Computed values

clean Ru(0001) surface after addition of 11.9 O/nm², recoil ejection of RuO from the surface, RuO incl. shared ligands, outward surface-normal kick, 9 Ru-Ru, 2 Ru-O, 2 O-Ru surface bonds, Ru 1.20 Å below the top atom, 0.76 nm² cell, 0 K | r2SCAN molecular dynamics (remark: not checked against measurements) | outward kinetic energy left to the Ru once it has escaped (estimated after a recoil of 10.65 eV) 0.08 eV | outward kinetic energy left to the Ru once it has escaped (estimated after a recoil of 11.24 eV) 0.38 eV | outward kinetic energy left to the RuO once it has escaped (estimated after a recoil of 14.36 eV) 3.75 eV